Simulation summary

monoclinic HfO2 (space group P2_1/c), rhenium substituting for hafnium, μi = μi(pure element) for every species / HSE06 (remark: an unsure finite-size correction; a hybrid suits this metal reservoir poorly; not checked against measurements) / defect formation energy at the valence band maximum (q = -5): 32.68 eV
HBr on the fluorinated α-Al2O3 (0001) face with 5.1 on-top F and 5.1 bridging F per square nanometre, not dissociated, surface concentration 0.73E14 cm-2 / ωB97M-V//r2SCAN+rVV10 (remark: not checked against measurements) / adsorption energy, defined as E(adsorbate/surface) − E(surface) − E(free adsorbate): -0.33 eV
a single Pd adatom on monolayer WSe2 / HSE06//r2SCAN+rVV10 (remark: the same calculation in r2SCAN+rVV10 missed its lab check on barriers) / lowest hopping diffusion barrier: 0.229 eV
N vacancy with added F near the interface of Si3N4 on the polar faces of GaN, interface 2, GaN (000-1) (N face)/amorphous Si3N4, d = 1.4 Å into the Si3N4 / TASK (remark: one site in one model; shallow levels aren't counted) / stable defect charge at EF − EV = 0, with EV that of GaN: 2 e / stable charge state for the Fermi level at the GaN conduction band minimum: 0.00 e
one nitrogen atom introduced into the amorphous Ti35Al15N50 structure, zero-point energy omitted, average of the model structures / PBEsol on rescaled r2SCAN geometries (remark: not checked against measurements; a learned potential made the glass) / solution energy E_sol at the lowest-energy site (per atom, referenced to N2 gas): -2.03 eV
amorphous In-Zn mixed oxide with a molar In-to-Zn ratio of 2:1, O atom (bonded to 4 In; 3.61 Å from the defect) at an O vacancy holding one H (charge +1; as H on metal; the missing O was bonded to 3 In and 1 Zn; nearest metals In at 2.3 Å, In at 2.4 Å, In at 2.4 Å, Zn at 2.7 Å and In at 2.9 Å) / LAK on r2SCAN geometries (remark: such values missed their lab check; a learned potential made the glass; the structure isn't a minimum in HSE06; includes a lasting rearrangement of the glass) / ¹⁷O QCC (C_Q): 1.83 MHz
unsupported 6-cation-layer (111) slab cleaved from ferroelectric o-ZrO2 (Pca21), polar axis c, with 1 × (OH⁻ added on the positive face and H⁺ added on the negative face), doped with 2 N for O and 1 O vacancy per 46 Å² cell, dopants in the outermost cation layer at the polarization's negative face / r2SCAN+rVV10 (remark: not checked against measurements; includes a lasting rearrangement of the host; sensitive to the arrangement of H; the k-mesh can miss a band edge) / ionization potential (IP) on the positive-polarization side: 6.24 eV / IP (P⁻ surface): 6.03 eV / electron affinity of the positive polar surface: 2.49 eV / electron affinity of the negative polar surface: 2.28 eV / theoretical VBM–CBM gap (counting any surface states): 3.8 eV
RhSi (space group Pnma), indium substituting for silicon / optB86b-vdW on r2SCAN geometries (remark: not checked against measurements) / dissolution energy of In with elemental bulk In and Si as reference states: 1.86 eV
O vacancy with added H near the interface of SiO2 on the polar faces of GaN, interface 1, GaN (0001) (Ga face)/amorphous SiO2, d = 2.5 Å into the SiO2 / HSE06 (remark: one site in one model; the passivant doesn't stay bonded at the defect; the defect moves or rebonds away from this site; this method missed its lab check) / thermodynamic charge-state transition energy (+3/+1) from the valence band top of GaN: 1.52 eV
ZrSiO4 (space group I4_1/amd), Ge_i diffusion, path: the lowest for long-range travel along one line, charge 0 / r²SCAN (remark: not checked against measurements) / migration barrier: 0.32 eV
AlH(CH3)2* dissociation to Al(CH3)2* + H* on the RuAl(110) surface exposing both Al and Ru / RPBE//rev-vdW-DF2 (remark: this method puts whole depositions too far uphill) / reaction energy at infinite separation of the adsorbed species: -0.05 eV
Ag in place of one Al atom 5.7 Å below the Al-terminated NiAl(100) surface / rev-vdW-DF2 (remark: this method missed its lab check on pure metals; the clean slab may be magnetic) / substitutional energy of Ag at the Al site (μ_Ag and μ_Al from the pure solids): 1.69 eV
H-passivated Ge(110) (one H per top Ge atom) in which 2.2 H/nm² have been swapped for Cl, reaction H(surface) + HCl(g) → Cl(surface) + H2(g), in-plane supercell area: 1.36 nm2 / HSE06//r2SCAN+rVV10 (remark: r2SCAN+rVV10 missed its lab check on metals) / mean ΔE_rxn from zero up to this coverage: -0.50 eV / mean ΔE_rxn from 0.7 nm⁻² up to this coverage: -0.49 eV
cluster of 5 Nb atoms on Cu(100), energetically preferred 3D or upright adsorption geometry / r2SCAN+rVV10 / min. d(Nb–Nb), intracluster: 2.47 Å / d_min to surface Cu: 2.60 Å / cluster net charge from Bader analysis: 1.63 e / net spin magnetisation of the cluster by Hirshfeld partitioning: 0.0 Bohr magnetons / energy to detach the cluster from the support with its shape held frozen (positive if bound): 10.86 eV
HfSiO4 layer on the (001) surface of silicon, O atom (bonded to 2 Si at 1.67 to 1.68 Å with an angle of 139°; 1.7 Å from the defect's centre; at the interface) at a Si dangling bond (backed by two Si and one O) (charge 0; spin moment 1 μB; 0.7 Å into the Si from the interface) in a stack / r2SCAN ΔSCF on HSE06 geometries (remark: atoms' shifts narrowly missed their lab check; one small model of the interface; the mean of any spin-split line) / O 1s binding energy shift relative to the average inside the defect-free amorphous HfSiO4: -0.11 eV
SiH2(NHtBu)2 adsorbed on bare bixbyite In2O3(111), not dissociated, surface concentration 0.56E14 cm-2 / r2SCAN+rVV10 (remark: at best metastable, as a reacted form is lower in r2SCAN+rVV10) / surface deformation energy: 0.88 eV / ΔE_def of the adsorbate: 3.75 eV / adsorbate-surface interaction energy E_int at the adsorbed geometry: -6.69 eV / E_ads,nl (nonlocal dispersion part of the adsorption energy): -0.86 eV
amorphous Ga-Zn oxide (Ga:Zn = 5:1), O atom (bonded to 3 Ga; 3.20 Å from the defect) at interstitial H (charge +1; as a hydroxyl; nearest metals Ga at 2.4 Å, Ga at 2.5 Å, Ga at 2.9 Å, Ga at 3.0 Å and Ga at 3.0 Å) / r²SCAN (remark: such values missed their lab check; a learned potential made the glass) / ¹⁷O QCC (C_Q): 5.98 MHz / electric-field-gradient (EFG) asymmetry η: 0.10
TiO2 (space group I4_1/amd), anatase, tension in the [001] direction, remaining stresses allowed to relax / r²SCAN / ε_trans (⊥ load, ⊥ [100]) at ε_axial = +1%: -0.3 % / ε_trans (⊥ load, ⊥ [100]) at ε_axial = +2.5%: -0.7 % / ε_trans (⊥ load, ⊥ [100]) at ε_axial = +5%: -1.5 % / ε_trans (⊥ load, ⊥ [100]) at ε_axial = +7.5%: -2.3 % / ε_trans (⊥ load, ⊥ [100]) at ε_axial = +10%: -3.0 % / ε_trans (⊥ load, ⊥ [100]) at ε_axial = +12.5%: -3.7 %
the reaction Al(N(CH3)2)3* → Al(N(CH3)2)2* + N(CH3)2* on Al-terminated θ-CuAl2(001) precovered with 21.9 Cu per nm², 1.83 nm² cell / harmonic transition-state theory on rev-vdW-DF2 (remark: this method missed its lab check on clean surfaces' barriers; the layer has a lower arrangement that the search missed; the surface itself rearranges; the layer rearranges into a lower form than its reference; the layer is metastable; may be too fast, as any rise to the separated fragments isn't counted) / log10 of the reactive sticking coefficient at 300 °C: 0.0
amorphous In-Ga-Zn oxide (In:Ga:Zn = 5:1:6), Zn atom (bonded to 4 O; 2.74 Å from the defect) at interstitial H (charge -1; as H on metal; nearest metals In at 1.8 Å, Ga at 2.2 Å, Zn at 2.6 Å, Zn at 2.7 Å and Ga at 2.9 Å) / r²SCAN (remark: such values missed their lab check; a learned potential made the glass; usually not the lowest form at this charge) / ⁶⁷Zn NMR quadrupolar coupling parameter C_Q: -24.9 MHz / electric-field-gradient (EFG) asymmetry η: 0.39
AgCl(100), reaction Ag* + Cl* + HI(g) → AgI* + HCl(g) at a top Ag atom (originally bonded to 4 Cl), in-plane supercell area: 1.81 nm2 / rev-vdW-DF2//r2SCAN+rVV10 (remark: not checked against measurements; the whole slab distorted, so it may not be the real surface) / reaction energy of the ligand's uptake: -0.62 eV
gaseous SiCl2(C2H4), name: dichloro(ethylene)silicon / binary-encounter-Bethe (BEB) theory on G0W0 levels//ωB97X-D3(BJ) (remark: not checked against measurements) / Maxwellian electron-impact ionization rate coefficient at Te = 2 eV: 3.3e-16 m³/s / Maxwellian electron-impact ionization rate coefficient at Te = 3 eV: 2.9e-15 m³/s / Maxwellian electron-impact ionization rate coefficient at Te = 5 eV: 2e-14 m³/s / Maxwellian electron-impact ionization rate coefficient at Te = 10 eV: 1.1e-13 m³/s
gas-phase dissociative electron attachment e⁻ + Sc(NH2)(OEt)2 → Sc(NH2)(OEt) + OEt⁻ / ωB97M-V//ωB97X-D3(BJ) (remark: not checked against measurements) / reaction threshold energy from thermochemistry at 0 K: 3.42 eV
amorphous In-Ga-Zn oxide (In:Ga:Zn = 10:1:1), O atom (neighbours Ga at 1.89 Å (which has 3 O), In at 2.14 Å (5 O), In at 2.29 Å (5 O), In at 2.29 Å (6 O); 2.27 Å from the defect) at an O vacancy (charge 0; the missing O was bonded to 2 In and 1 Ga; nearest metals Ga at 1.5 Å, In at 1.6 Å, In at 2.3 Å, In at 3.2 Å and In at 3.5 Å) / r2SCAN with a full core hole (remark: such values missed their lab check; a learned potential made the glass) / defect-induced shift of the same atom's O K-edge onset: -0.61 eV / O K-edge absorption centroid shift relative to the same atom without the defect: -0.31 eV
aqueous TaO(OH)2-OTaO(OH)2 + OH⁻ reaction (Ta–O cleavage, Ta2O5 cluster model), 1 M etchant, +4 explicit H2O, hydrolytic cleavage / ωB97M-V/SMD//B3LYP-D4 (remark: this method missed its lab check; the metal has fewer neighbors than in many solids, so may react far more easily than its film; the metal may hold too few waters; ωB97M-V's barriers on metals are below measured ones; forms with a further bridge, which can be much lower, were left out) / gas-phase electronic contribution to the activation free energy at 25 °C: 61.6 kJ/mol / continuum solvation term of the activation Gibbs energy ΔG‡ at 25 °C: -11.7 kJ/mol / zero-point correction to the Gibbs free energy barrier at 25 °C: 2.9 kJ/mol / thermal enthalpy term in the activation free energy at 25 °C: -3.4 kJ/mol / −TΔS‡ at 25 °C: 7.3 kJ/mol
fluorinated rutile GeO2(110), with 5.6 terminal F and 5.6 bridging F per nm², after replacing 1.9 O per nm² by 2 F each, 1.07 nm² cell / r2SCAN+rVV10 (remark: a rebuilt layer, which a real surface needn't reach; sensitive to the slab's thickness) / valence band maximum of the slab's upper half relative to vacuum: -9.81 eV / LUMO energy of the top half of the slab with respect to the vacuum level: -6.95 eV
Si, tin-tellurium pair (Sn_Si–Te_Si), M_tot = 0 μ_B at q = +2, M_tot = 1 μ_B at q = +1 / HSE06 (remark: such values missed their lab check) / reorganization energy in charge state +2, from the optimized geometry of charge state +1: 0.03 eV / Huang–Rhys factor in charge state +2, starting from the geometry of charge state +1: 1.7 / effective vibrational energy ħΩ of the charge +2 state along the +2/+1 configuration coordinate: 21 meV / reorganization energy in charge state +1, from the optimized geometry of charge state +2: 0.03 eV / Huang–Rhys factor in charge state +1, starting from the geometry of charge state +2: 1.5 / effective vibrational energy ħΩ of the charge +1 state along the +2/+1 configuration coordinate: 19 meV
tetragonal SrTiO3 (space group I4/mcm), rhodium substituting for titanium, charge +1, spin 1, about C1 symmetry, nucleus: O with 1 Rh at 1.86 Å, 1 Ti at 2.16 Å and 2 Sr at 2.69 Å, 1.86 Å from the atom with the most spin / HSE06 (remark: some of the distortion may be the host's own) / p-orbital spin population in the atom's PAW sphere: 0.270 electrons
Ta5N6 (space group P63/mcm), Na migration by the interstitial mechanism / PBEsol on r2SCAN geometries (remark: not checked against measurements; a lower path may be missing; may be a little too low, as the path may rely on the cell's periodic images) / migration energy in the (001) plane: 5.31 eV / Em (3D), upper bound: 8.67 eV / transition-state solution energy of Na, highest saddle, vs. elemental bulk Na: 5.83 eV
W (space group Pm-3n), Br at a vacancy trap site, most stable of the inequivalent W sites, vacancies equilibrated, in 1 bar of Br2, assuming no compound precipitates / PBEsol on rescaled r2SCAN geometries (remark: not checked against measurements) / log10 of the bromine solubility (atoms per host atom) at 100 °C: -63.6 / log10 of the bromine solubility (atoms per host atom) at 400 °C: -37.1 / log10 of the bromine solubility (atoms per host atom) at 800 °C: -24.8
pristine aluminum (111) substrate, C atom (in C2H5; bonded to 3 H and C) of reacted GaEt3 (split into C4H10Ga (on Al) and C2H5 (on Al)), adsorbed at an areal density of 0.91/nm² / RPBE ΔSCF on r2SCAN+rVV10 geometries (remark: its lab check passed, but had no case like this; other products may be lower) / C 1s binding energy (referenced to the Fermi level, calibrated to one measured line): 284.46 eV
intermediate of the gas-phase ligand exchange Pt(CH3)2(cod) + SiH(CH3)3 → PtH(CH3)(cod) + Si(CH3)4, singlet, whose only reacting bonds are the old Pt-C and the new Pt-H; cod: 1,5-cyclooctadiene / ωB97X-D3(BJ) / Si-C bond distance (bond that forms during the reaction): 3.11 Å / Mayer bond order of the Si–C bond formed in the reaction: 0.03